| Crystal | Symmetry | System | Theory | Result |
|---|---|---|---|---|
| NbTa4Te4 | I4/m | - | HSE06 hybrid DFT | density of states within about 0.4 eV of the Fermi level 0.429 states/eV per atom |
| Ta3HfC3 | R3m | - | DFT (PBEsol) | density of states within about 0.4 eV of the Fermi level 0.413 states/eV per atom |
| MnWFeB2 | Cmmm | - | r2SCAN meta-GGA | density of states within about 0.4 eV of the Fermi level 0.508 states/eV per atom; spin polarisation near the Fermi level 25.12 %; largest spin moment on one atom 2.344 μB |
| PtRh2Ru7 | P-6m2 | - | MGGAC | density of states within about 0.4 eV of the Fermi level 0.995 states/eV per atom |
| Y5Sb3 | P63/mcm | Lu replacing Y (LuY) (15-fold site), substitution level 1/20 | DFT (PBEsol) | density of states within about 0.4 eV of the Fermi level 0.768 states/eV per atom |
| TiHf4S4Se6 | P3m1 | - | rVV10 | density of states within about 0.4 eV of the Fermi level 0.167 states/eV per atom |
| Ta5In | C2/m | Zr substituting for Ta (site 1 of 3), 1 in 20 | r²SCAN+SOC | density of states within about 0.4 eV of the Fermi level 0.830 states/eV per atom |
| MoTa2N3 | P-6m2 | neutral N-site vacancy (VN) (next to 6 Ta), 24-atom simulation cell | HSE06 hybrid DFT | density of states within about 0.4 eV of the Fermi level 0.314 states/eV per atom |
| AlZn4Cu3Y2 | P-4m2 | - | HSE06 hybrid DFT | density of states within about 0.4 eV of the Fermi level 0.435 states/eV per atom |
| L12 FeNi3 | Pm-3m | Si replacing Ni (SiNi), substitution level 1/24 | r2SCAN meta-GGA | density of states within about 0.4 eV of the Fermi level 0.664 states/eV per atom; spin polarisation near the Fermi level -56.98 %; net spin moment of the cell 40.77 μB; largest spin moment on one atom 3.228 μB |
| Ir3Sc3BGe2 | P31m | neutral B on the Ge site (BGe), 27-atom simulation cell | r2SCAN meta-GGA | density of states within about 0.4 eV of the Fermi level 0.312 states/eV per atom |
| Sn4IrPd3La2 | P-4m2 | neutral La-site vacancy (VLa), 30-atom simulation cell | rev-vdW-DF2 | density of states within about 0.4 eV of the Fermi level 0.564 states/eV per atom |
| Ta5Ni4P4 | P-1 | - | mBEEF | density of states within about 0.4 eV of the Fermi level 0.385 states/eV per atom |
| Sn2Co | I4/mcm | - | v2-sregTM | density of states within about 0.4 eV of the Fermi level 0.519 states/eV per atom |
| Ti3Hf2N4 | P-3m1 | P replacing N (PN) (site 2 of 2), substitution level 1/16 | HSE06 hybrid DFT | density of states within about 0.4 eV of the Fermi level 0.288 states/eV per atom |
| Al2Rh4FeAg | P4/mmm | - | MS1 | density of states within about 0.4 eV of the Fermi level 0.493 states/eV per atom; spin polarisation near the Fermi level -5.93 %; largest spin moment on one atom 3.333 μB |
| Ga8Ag3Y3 | C2/m | - | r2SCAN meta-GGA | density of states within about 0.4 eV of the Fermi level 0.266 states/eV per atom |
| GaZnMg6 | C2/m | - | vdW-DF-cx | density of states within about 0.4 eV of the Fermi level 0.393 states/eV per atom |
| cubic Yb4As3 | - | neutral Xe at an interstitial site (Xe_i), 28-atom simulation cell | TASK | density of states within about 0.4 eV of the Fermi level 0.325 states/eV per atom |
| Cu7Pd | Fm-3m | Ag replacing Pd (AgPd), substitution level 1/4 | DFT (PBEsol) | density of states within about 0.4 eV of the Fermi level 0.285 states/eV per atom |
| Ti2Nb3Ge3 | P63/mcm | Hf substituting for Ti, 1 in 8 | HISS | density of states within about 0.4 eV of the Fermi level 0.618 states/eV per atom |
| Ag2Pd7Ca3 | C2/m | neutral Pd-site vacancy (VPd) (7-fold site), 36-atom simulation cell | r2SCAN meta-GGA | density of states within about 0.4 eV of the Fermi level 0.412 states/eV per atom |
| Pt5AgSi | P4/mmm | Ga substituting for Si, 1 in 4 | DFT (PBEsol) | density of states within about 0.4 eV of the Fermi level 0.749 states/eV per atom |
| GaCo2Zr5 | I4/mcm | Al replacing Ga (AlGa), substitution level 1/4 | DFT-LDA | density of states within about 0.4 eV of the Fermi level 1.212 states/eV per atom |